DFT results

Compound, Space group, Theory, Result
LiW3O9F, Cc, r2SCAN, electron polaron level below the CBM 0.91 eV; EST (electron) 0.36 eV; depth of the self-trapped electron level on W 0.91 eV
BaKO12SrTi4Y, Imm2, r2SCAN, electron polaron level below the CBM 0.54 eV; EST (electron) 0.08 eV; depth of the self-trapped electron level on Ti 0.54 eV
CaO9Zr4, C2/m, r2SCAN, electron polaron level below the CBM 0.78 eV; EST (electron) 0.17 eV
NaSrPaZrO6, P-1, r2SCAN, electron polaron level below the CBM 1.90 eV; EST (electron) 0.94 eV; small electron polaron binding energy on a metal or metalloid site 0.94 eV
wolframite-type scandium orthoniobate, -, r2SCAN, electron polaron level below the CBM 1.18 eV; EST (electron) 0.40 eV
majindeite (Mg2Mo3O8), -, r2SCAN, electron polaron level below the CBM 0.93 eV; EST (electron) 0.42 eV